DFT results

r2SCAN run on Y2Ni2Al in Immm, no. 71 (remark: metallic, and in good metals electrons carry most of the heat) finished: bulk over shear modulus = 2.59, longitudinal sound speed = 5.04 km/s, transverse sound speed = 2.55 km/s, mean sound speed = 2.86 km/s, Debye temperature = 320 K, minimum lattice thermal conductivity = 0.80 W/(m K)
r2SCAN run on PrNiIn in P-62m, no. 189 finished: elastic constant (C11) = 111 GPa, elastic constant (C12) = 58.1 GPa, elastic constant (C13) = 75.8 GPa, elastic constant (C33) = 94.4 GPa, elastic constant (C44) = 43.7 GPa
r2SCAN+rVV10 shifted to the HSE06 gap run on BaSnS2 in P21/m, no. 11 finished: refractive index at 589 nm (nearly perpendicular to the bc plane) = 2.59, refractive index at 589 nm (at 4° from c) = 3.09, refractive index at 589 nm (along b) = 3.14
r2SCAN run on Sc2Fe2CP2 in C2/m finished: shear modulus = 78.9 GPa, Young's modulus = 193 GPa, Poisson ratio = 0.22, density = 4.99 g/cm³, hydrostatic bulk modulus = 103 GPa, universal anisotropy index = 1.7
r2SCAN run on CdGeN2 in I-42d, no. 122 finished: gap slope with pressure = 30.0 meV/GPa, computed gap slope with log volume = -4.87 eV, computed least direct gap slope with log volume = -4.87 eV, hydrostatic bulk modulus = 162 GPa
r2SCAN run on HfZr2C2 in C2/c, no. 15 finished: interband ε2 (3 eV) = 11, interband ε2 (5 eV) = 9.0
r2SCAN run on KAuH2F8 in C2/m, no. 12 finished: hole mass (along a) = 2.5 m_e, hole mass (along b) = 3.3 m_e
r2SCAN+rVV10 run on C5H5BBrF4N in C2/c, no. 15 finished: hole mass (at 18° from the normal to the ab plane) = 1.4 m_e, hole mass (at 18° from a) = 16 m_e
r2SCAN+rVV10 run on AlCl3 in C2/m, no. 12 finished: gap slope with pressure = -126 meV/GPa, computed gap slope with log volume = 2.50 eV, computed least direct gap slope with log volume = 1.99 eV, hydrostatic bulk modulus = 19.9 GPa
r2SCAN+U run on Sr16Ti12O39 in P1, no. 1 finished: formation energy = -3.39 eV/atom
r2SCAN run on Sr2Zn3 in Cmcm, no. 63 finished: electrons per atom (filled shells, Zn 3d) = 10, band centre from the Fermi level (filled shells, Zn 3d) = -7.34 eV
r2SCAN run on SrCuGa2 in Cmcm, no. 63 finished: states at the Fermi level per eV per atom of its element (Sr 4d) = 0.42, states at the Fermi level per eV per atom of its element (Cu 3d) = 0.099, states at the Fermi level per eV per atom of its element (Ga 4s) = 0.053, states at the Fermi level per eV per atom of its element (Ga 4p) = 0.39
r2SCAN+rVV10 run on La5Sn2P2 in Cmce, no. 64 finished: interband ε2 (3 eV) = 12, interband ε2 (5 eV) = 8.1
r2SCAN run on Fr2CaBr2Cl2 in I4/mmm, no. 139 finished: r2SCAN gap without the coupling = 5.16 eV
r2SCAN run on BaLa2NbN4 in Cmcm finished: shear modulus = 41.0 GPa, Young's modulus = 109 GPa, Poisson ratio = 0.32, density = 6.24 g/cm³, hydrostatic bulk modulus = 103 GPa, universal anisotropy index = 0.57
HSE06 run on KInO in C2/m finished: computed least direct gap = 1.43 eV, computed band gap with spin-orbit coupling = 0.87 eV
r2SCAN+rVV10 run on CeOI2 in R3m, no. 160 finished: mean Bader basin volume (Ce) = 17.5 Å³, mean Bader basin volume (O) = 12.2 Å³, mean Bader basin volume (I) = 39.7 Å³
r2SCAN run on CaIr2In7 in I4/mmm finished: shear modulus = 31.3 GPa, Young's modulus = 82.7 GPa, Poisson ratio = 0.32, density = 8.95 g/cm³, hydrostatic bulk modulus = 77.0 GPa, universal anisotropy index = 0.23
r2SCAN run on Mg14GaSb in P-6m2 finished: absorption of a small sphere in water (400 to 700 nm) = 6.3 μm²/μm³, absorption of a small sphere in water (700 to 1350 nm) = 1.7 μm²/μm³
r2SCAN run on Na3PO3S in R3c finished: mean electron effective mass = 0.43 m_e
r2SCAN run on Zr2CN in R-3m, no. 166 finished: states at the Fermi level per eV per atom of its element (Zr 4d) = 0.36, states at the Fermi level per eV per atom of its element (C 2p) = 0.11, states at the Fermi level per eV per atom of its element (N 2p) = 0.12
r2SCAN run on Ca4Ag3In in R-3m, no. 166 finished: reflectance (450 nm) = 42 %, reflectance (550 nm) = 39 %, reflectance (633 nm) = 68 %, reflectance (650 nm) = 71 %
r2SCAN+U run on BiMnO4 in Cmcm finished: hole mass (along b) = 0.42 m_e, hole mass (along a) = 0.47 m_e, hole mass (along c) = 27 m_e
r2SCAN run on LaAg2IrO6 in P21/c finished: nearest neighbours (Ir–O) = 1.90 Å, nearest neighbours (Ag–O) = 2.23 Å, nearest neighbours (La–O) = 2.36 Å